First-principles data

Compound, Case, Theory, Remark, Bond dissociation energy at 0 K [eV]
gas-phase dissociation TiCl3(hmds) → TiCl3 + hmds, hmds: bis(trimethylsilyl)amido, ωB97M-V//ωB97X-D3(BJ), not checked against measurements, 3.57
gas-phase dissociation CrO2(OH)(OiPr) → CrO2(OiPr) + OH, -, PBE0-D3(BJ)//ωB97X-D3(BJ), not checked against measurements; the double hybrid and the other functionals disagree, 3.31
gas-phase dissociation CoCp(CO)(NMe3) → CoCp(CO) + NMe3, -, r²SCAN-D4//ωB97X-D3(BJ), not checked against measurements; the double hybrid and the other functionals disagree; a ground state's spin is unsure, 0.64
gas-phase dissociation Ga(OH)(Me-amd)2 → Ga(Me-amd)2 + OH, "Me-amd: N,N'-dimethylacetamidinato", B2GP-PLYP-D3(BJ)//ωB97X-D3(BJ), not checked against measurements, 4.64
gas-phase dissociation Hf(allyl)(NMe2)3 → Hf(NMe2)3 + allyl, -, PBE0-D3(BJ)//ωB97X-D3(BJ), not checked against measurements, 2.86
gas-phase dissociation IrCp(CO)(thf) → IrCp(CO) + THF, thf: tetrahydrofuran, PBE0-D3(BJ)//ωB97X-D3(BJ), not checked against measurements; a ground state's spin is unsure, 1.09
gas-phase dissociation TeH(OtBu) → TeH + OtBu, -, PBE0-D3(BJ)//ωB97X-D3(BJ), not checked against measurements, 1.98
the gas-phase dissociation Ti(GeH3)(NMe2)3 → Ti(GeH3)(NMe2)2 + NMe2, -, B2GP-PLYP-D3(BJ)//ωB97X-D3(BJ), not checked against measurements, 3.90